compound & case & functional & remark & result \\
\hline
reaction Al(C2H5)3* → Al(C2H5)2* + C2H5* on Al/Sc-terminated Al3Sc(111) precovered with 2.5 (MeCp) per nm² & 2.03 nm² cell & RPBE//rev-vdW-DF2 & the layer rearranges into a higher form than its reference, and a lower one may exist; may include a further rebuilding of the surface; it binds differently on the clean surface; the clean surface's cell may differ in width & ΔEa,app (covered − clean), with gas-phase reference states 2.29 eV \\
corundum-type Ga2O3 & B dopant on a Ga site, charge +4, B relaxed off the site, no free-carrier scattering, 1e20 defects/cm³ & r²SCAN + T-matrix and Boltzmann transport & this method missed its lab check on dopants that give free carriers; the defect's scattering is probably a little low; rough, as an atom is too loosely held to be harmonic & avg. phonon-defect relaxation rate 1/τ_def (f = 1.5 THz) 300 ns⁻¹; avg. phonon-defect relaxation rate 1/τ_def (f = 2 THz) 230 ns⁻¹; avg. phonon-defect relaxation rate 1/τ_def (f = 3 THz) 200 ns⁻¹; avg. phonon-defect relaxation rate 1/τ_def (f = 4 THz) 170 ns⁻¹; avg. phonon-defect relaxation rate 1/τ_def (f = 6 THz) 190 ns⁻¹; avg. phonon-defect relaxation rate 1/τ_def (f = 8 THz) 200 ns⁻¹ \\